PBEsol predicts that Al₈Cu₃Ir (P422, tetragonal) has an average DOS within approximately ±0.4 eV of the Fermi level of 0.378 states/eV per atom, a Voigt–Reuss–Hill shear modulus of 46.09 GPa, a Hill Young's modulus E_H of 122.4 GPa, a largest normal-mode wavenumber at the simulation cell's Brillouin-zone center of 341.7 cm^-1, a Poisson's ratio ν_H in the Hill approximation of 0.328 and an aggregate compressional wave velocity V_P of 5.674 km/s.
r2SCAN+SOC gives W₂Mo₂Si₇Ge (I4mm, tetragonal) (P = 3 GPa) an average DOS within approximately ±0.4 eV of the Fermi level of 0.104 states/eV per atom.
PBEsol predicts that CSi₁₁ (P3m1, trigonal) has an average DOS within approximately ±0.4 eV of the Fermi level of 0.092 states/eV per atom.
MS1 predicts that LaPdIn₂ (Fm-3m, cubic) has an average DOS within approximately ±0.4 eV of the Fermi level of 0.471 states/eV per atom.
PBEsol gives YZn3Sb3 (P63/mmc) an average DOS within approximately ±0.4 eV of the Fermi level of 0.174 states/eV per atom.
LDA predicts that Ni9In2Sb (P-3m1) has an average DOS within approximately ±0.4 eV of the Fermi level of 1.097 states/eV per atom and a maximum atom-resolved spin moment of 0.000 Bohr magnetons.
rev-vdW-DF2 predicts that ZrPd₂Au (Fmmm, orthorhombic) has an average DOS within approximately ±0.4 eV of the Fermi level of 0.344 states/eV per atom.
vdW-DF3-opt2 predicts that Sn₇Ge₃PbSi (P3m1, trigonal) (P = 4.5 GPa) has an average DOS within approximately ±0.4 eV of the Fermi level of 0.101 states/eV per atom.
HSE06 predicts that Al₃Co₄Si₄ (I-43m, cubic) has an average DOS within approximately ±0.4 eV of the Fermi level of 0.222 states/eV per atom.
rVV10 gives 4Ha-tantalum(IV) selenide ((0001) plane strained biaxially by -1%) an average DOS within approximately ±0.4 eV of the Fermi level of 0.678 states/eV per atom, an energy relative to the unstrained structure of 2.728 meV per atom and an average in-plane stress (σ_xx + σ_yy)/2 (tensile > 0) of -1.998 GPa.
r2SCAN predicts that Ti₈CO (Fm-3m, cubic) has an average DOS within approximately ±0.4 eV of the Fermi level of 0.987 states/eV per atom, a largest normal-mode wavenumber at the simulation cell's Brillouin-zone center of 631.2 cm^-1 and a ΔE_mix vs. Pm-3m Ti₄O and Pm-3m Ti₄C of -26.86 meV per atom.
AM05 gives La₂CuAuZn₄Sn₂ (Amm2, orthorhombic) an average DOS within approximately ±0.4 eV of the Fermi level of 0.419 states/eV per atom.
r2SCAN gives AlW2Ti (Imm2) an average DOS within approximately ±0.4 eV of the Fermi level of 0.631 states/eV per atom and a largest normal-mode wavenumber at the simulation cell's Brillouin-zone center of 341.3 cm^-1.
optB88-vdW gives BaMn₂Pb₂ (Fmmm, orthorhombic) an average DOS within approximately ±0.4 eV of the Fermi level of 0.790 states/eV per atom, a spin polarisation near the Fermi level of -31.13 % and a maximum atom-resolved spin moment of 3.649 Bohr magnetons.
vdW-DF3-opt2 predicts that BaAuSn2Ge (I4mm) has an average DOS within approximately ±0.4 eV of the Fermi level of 0.310 states/eV per atom and a ΔE_mix vs. I4mm BaAuSn₃ and I4mm BaAuGe₃ of 6.900 meV per atom.
r2SCAN predicts that MoCo₃ (I4/mmm, tetragonal) has an average DOS within approximately ±0.4 eV of the Fermi level of 0.827 states/eV per atom, a spin polarisation near the Fermi level of -26.83 % and a maximum atom-resolved spin moment of 1.505 Bohr magnetons.
HSE06 predicts that HfMoSn₂S₈ (C2/m, monoclinic) ((010) plane strained biaxially by +1.5%) has an average DOS within approximately ±0.4 eV of the Fermi level of 0.204 states/eV per atom, an energy relative to the unstrained structure of 2.961 meV per atom and an average in-plane stress (σ_xx + σ_yy)/2 (tensile > 0) of 1.409 GPa.
HSE06 gives FePt4Ni4 (I4/mmm) an average DOS within approximately ±0.4 eV of the Fermi level of 0.354 states/eV per atom, a spin polarisation near the Fermi level of -42.14 % and a maximum atom-resolved spin moment of 3.675 Bohr magnetons.
r2SCAN gives ZrVB₄ (P6/mmm, hexagonal) ((1,1) superlattice) an average DOS within approximately ±0.4 eV of the Fermi level of 0.316 states/eV per atom, an unscreened plasma energy averaged over polarisation directions of 5.849 eV, an intraband plasma energy for polarisation parallel to the basal plane of 6.181 eV, a Drude plasma energy ħω_p along the c axis of 5.120 eV, an orientation-averaged ρλ product of 9.093 10⁻¹⁶ Ω m² and a basal-plane resistivity scaling figure of merit (ρ_0λ) of 8.201 10⁻¹⁶ Ω m².
PBEsol predicts that ZrV₂N₃ (R32, rhombohedral) (lattice fixed to that of ZrNb₂N₃) has an average DOS within approximately ±0.4 eV of the Fermi level of 0.519 states/eV per atom, a spin polarisation near the Fermi level of -6.88 % and a maximum atom-resolved spin moment of 0.901 Bohr magnetons.
SOGGA predicts that V₃ReW₂P₆ (P-31m, trigonal) has an average DOS within approximately ±0.4 eV of the Fermi level of 0.424 states/eV per atom and a ΔE_mix vs. P-3m1 VWP₂ and P-3m1 VReP₂ of -8.474 meV per atom.
PBEsol gives Ca₃Mg₃La₄ (P2/m, monoclinic) (remark: doubtful: the cells may differ in a second way, such as a distortion that only some of them made, so their differences needn't come from the stated change) an average DOS within approximately ±0.4 eV of the Fermi level of 1.138 states/eV per atom and a largest normal-mode wavenumber at the simulation cell's Brillouin-zone center of 199.4 cm^-1.
HSE06 gives Ta3Mo3Al2C4 (P3m1) an average DOS within approximately ±0.4 eV of the Fermi level of 0.468 states/eV per atom.
WC gives Zr2InAl (P4/mmm) an average DOS within approximately ±0.4 eV of the Fermi level of 0.677 states/eV per atom.
r2SCAN gives epsilon-tantalum mononitride (P-62m, hexagonal) an average DOS within approximately ±0.4 eV of the Fermi level of 0.102 states/eV per atom.
BLYP gives ZnAgIn₂Al₆ (Amm2, orthorhombic) an average DOS within approximately ±0.4 eV of the Fermi level of 0.336 states/eV per atom.
TPSS gives Nb2W (P-3m1) an average DOS within approximately ±0.4 eV of the Fermi level of 0.958 states/eV per atom.
LDA predicts that 3R-niobium(IV) selenide has an average DOS within approximately ±0.4 eV of the Fermi level of 0.743 states/eV per atom.
r2SCAN+SOC gives Sc₂Au₂CuAg (I4/mmm, tetragonal) an average DOS within approximately ±0.4 eV of the Fermi level of 0.335 states/eV per atom and a ΔE_mix vs. P4/mmm ScAuAg and P4/mmm ScAuCu of 13.60 meV per atom.
HSE06 gives Zr₃NiO (Cmcm, orthorhombic) an average DOS within approximately ±0.4 eV of the Fermi level of 0.475 states/eV per atom.
LDA predicts that Ba₂Zn₄AlGaSn₂ (Amm2, orthorhombic) has an average DOS within approximately ±0.4 eV of the Fermi level of 0.351 states/eV per atom.
PBEsol gives Zr₂CB (P4mm, tetragonal) an average DOS within approximately ±0.4 eV of the Fermi level of 0.377 states/eV per atom, a Voigt–Reuss–Hill shear modulus of 128.7 GPa, a Hill Young's modulus E_H of 317.3 GPa, an elastic constant C11 of 356.3 GPa, an elastic constant C12 of 150.7 GPa and an elastic constant C13 of 81.26 GPa.